Simulation summary

According to r2SCAN+rVV10, the polar Pca2₁ phase of ZrO$_2$ with 3.12 cat.% Ca and 6.25 cat.% Nb (fully relaxed, one Zr$_{29}$Nb$_2$CaO$_{64}$ SQS, uniform switching through the tetragonal P4_2/nmc structure) (remark: not checked against measurements) has a ΔE$_{sw}$ (switching barrier) of 36.9 meV per formula unit, a relative energy of the reversed state (initial state = 0, dopants not redistributed) of -3.1 meV per formula unit and a P$_{sp}$ (half the switching charge along c) of 53.9 μC/cm2.
According to HSE06 on r2SCAN geometries, an O atom (bonded to 3 In at 2.03 to 2.15 Å) (the higher in coupling of 2 such) in In$_2$O$_3$ (amorphous) (non-defective cell, melt-quench realization 7) (remark: such values missed their lab check; a learned potential made the glass) has a ¹⁷O quadrupole coupling constant (C_Q) of 4.64 MHz.